First-principles data

A neutral vacant hydrogen site in FeSr2H6 in Fm-3m, No. 225 (36-atom cell, from the pure elements) was studied in PET-OMat-S+D3(BJ) (machine-learned potential), where its E_form equals 1.6 eV.
A neutral vacant scandium site in InScYN3 in I4mm, No. 107 (30-atom cell, from the pure elements) was studied in DFT (PBEsol), where its E_form equals 8.9 eV.
Within PBEsol+D3(BJ), neutral interstitial lithium in AlGa2InO6 in R3, No. 146 (40-atom cell, from the pure elements) (remark: doubtful: it includes the strain energy of another functional's geometry) is found to have an E_form of -0.2 eV.
A neutral vacant tin site in SnGe4Si in C2, No. 5 (24-atom cell, from the pure elements) was studied in PET-OMAD-S (machine-learned potential), where its E_form equals 1.9 eV.
A neutral vacant selenium site (site 3 of 4) in MoSSe in P3m1, No. 156 (36-atom cell, from the pure elements) was studied in DFT-LDA (remark: doubtful: it includes the strain energy of another functional's geometry), where its E_form equals 2.9 eV.
Within DFT (PBE), a neutral Ge vacancy (site 3 of 6) in Ge3Si in P3m1 (32-atom cell, Si-rich) is found to have an E_form of 2.2 eV.
A neutral vacant selenium site (site 2 of 5) in MoW3Se5Te3 in P3m1, No. 156 (36-atom cell, from the pure elements) was studied in MACE-MPA-0 (machine-learned potential) (remark: doubtful: it includes the strain energy of another functional's geometry), where its E_form equals 2.6 eV.
A neutral nitrogen antisite on the carbon site (site 2 of 2) in Ti4C3N in R-3m, No. 166 (32-atom cell, from the pure elements) was studied in DFT (PBE), where its E_form equals -1.9 eV.
A neutral selenium antisite on the copper site in pyrite-type CuSe2 (24-atom cell, Se-rich) was studied in DFT (PBEsol), where its E_form equals 0.9 eV.
Within PET-OMat-S (machine-learned potential), a neutral aluminum antisite on the gallium site in ordered Al0.25Ga0.75As in Pm-3m, No. 221 (32-atom cell, from the pure elements) is found to have an E_form of -0.4 eV.
Within PET-OMat-S (machine-learned potential), a neutral vacant tellurium site (site 6 of 6) in a sheet of BiSb3Te6 (20-atom cell, from the pure elements) is found to have an E_form of 1.3 eV.
A neutral vacant hafnium site in B1 HfN (32-atom cell, N-rich) was studied in PET-MAD-S 1.6 (machine-learned potential), where its E_form equals -2.2 eV.